Task: estimate the r2SCAN+rVV10 result for Ag3 S4 Ta1 [P-43m].
Answer: pressure derivative of the highest mode frequency -3.2 cm-1/GPa, Grüneisen constant of the highest-frequency vibration -0.21, smallest Gruneisen parameter of phonon modes at 50 cm-1 and above -0.21 and B0 26 GPa